DFT results

rev-vdW-DF2 gives a single C-for-Si substitution in the terminating Si plane of ZrSi₂(021) (axis convention c < a < b) a minimum C–Zr interatomic distance of 2.35 Å.